crystal	space group	system	functional	remark	result
In	I4/mmm	Cd substituting for In, 1 in 27	r2SCAN meta-GGA	-	DOS near EF (about ±0.4 eV) 0.417 states/eV per atom
marcasite-type RuP2	Pnnm	Co substituting for Ru, 1 in 8	r²SCAN+rVV10	-	energy of substitution 0.83 eV
BeSe5Zn4(1 0 0) surface	I-4m2, No. 119	slab thickness = 7.9 Å	DFT (PBE)	-	ionization potential (IP) 5.70 eV
Co2GeSi	P21	(001) surface, 4.5 Å film	r2SCAN meta-GGA	-	vacuum work function 4.64 eV
CHf3N3Zr	I4mm, No. 107	point defect V_Hf[0] (next to 2 C and 4 N), 32-site supercell	DFT (PBE)	-	DOS near EF (about ±0.4 eV) 0.221 states/eV per atom
beta-N4Si3	-	point defect N_Si[0], 28-site supercell	DFT (PBE)	-	theoretical E_LUMO − E_HOMO 0.000 eV
Al3AsSb2(0 1 0) surface	Imm2, No. 44	slab thickness = 6.3 Å	PBE0@PBE	-	theoretical band gap Eg 1.27 eV
CuKS2	Cmcm, No. 63	-	DFT (PBEsol)	-	θD from the mean sound velocity 193.9 K
Al2As2GaSb	P3m1, No. 156	-	DFT (PBEsol)	doubtful	elastic stiffness constant C44 31.15 GPa; Hill-averaged Poisson ratio 0.286; empirical Vickers hardness estimate 4.718 GPa; polycrystalline longitudinal sound velocity 4.872 km s⁻¹; transverse acoustic velocity vT in polycrystalline form 2.667 km s⁻¹; θD from the mean sound velocity 303.2 K
Al3Cu2Ni	P2/m, No. 10	point defect V_Al[0] (next to 4 Cu and 4 Ni), 24-site supercell	DFT (PBE)	-	DOS near EF (about ±0.4 eV) 0.273 states/eV per atom
PtSSe	-	point defect As_S in a sheet, with 25% arsenic	LDA+SOC	-	DOS near EF (about ±0.4 eV) 0.434 states/eV per atom
β-NaFeO2-type InLiSe2(0 1 0) surface	-	slab thickness = 4.2 Å	PBEsol+D3(BJ)	-	ionization potential (IP) 6.17 eV
Cd2OS	P4/mmm, No. 123	-	DFT (PBEsol)	-	isotropic shear modulus μ (Hill approximation) 42.12 GPa; Young's modulus (Voigt–Reuss–Hill average) 111.2 GPa; enthalpy of mixing ΔH_mix from the Fm-3m end members CdO and CdS 173.7 meV/atom; Hill-averaged Poisson ratio 0.320; polycrystalline longitudinal sound velocity 4.800 km s⁻¹; transverse acoustic velocity vT in polycrystalline form 2.470 km s⁻¹
FeB-type MnB	Pnma	(001) surface, 8.2 Å film	DFT-LDA	-	DOS near EF (about ±0.2 eV) 0.749 states/eV per atom; spin polarisation near the Fermi level 31.57 %; largest atomic spin magnetic moment 2.377 μB
TaS2	R-3m	sheet, 2 layers	PBE+D3(BJ)	-	energy of cleavage 0.55 J m-2
2H β-GaSe	-	two-dimensional crystal, 3-layer	DFT-LDA	-	energy of cleavage 0.14 J m-2